At the r2SCAN meta-GGA level, ScNiZn11 in C2/m, monoclinic shows an elastic stiffness constant C44 of 77.5 GPa, an elastic stiffness constant C55 of 55.9 GPa, an elastic stiffness constant C66 of 43.2 GPa, an elastic stiffness constant C15 of -4.7 GPa, an elastic stiffness constant C25 of 1.9 GPa and an elastic stiffness constant C35 of 4.6 GPa.

At the r²SCAN+rVV10 level, Sc3AsTe3 in P21/m shows an elastic stiffness constant C44 of 27.7 GPa, an elastic stiffness constant C55 of 24.6 GPa, an elastic stiffness constant C66 of 41.1 GPa, an elastic stiffness constant C15 of 0.4 GPa, an elastic stiffness constant C25 of 0.0 GPa and an elastic stiffness constant C35 of 1.0 GPa.